GaN, O at an interstitial site, neutral | DFT (r2SCAN) (remark: rough, as an atom is too loosely held to be harmonic) | stretching force constant between O and N (the nearest N) 23.4 eV/Å² | stretching force constant between O and Ga (the nearest Ga) 16.2 eV/Å² | stretching force constant between O and Ga (the 2nd nearest Ga) 8.1 eV/Å² | stretching force constant between O and N (the 2nd nearest N) 4.1 eV/Å²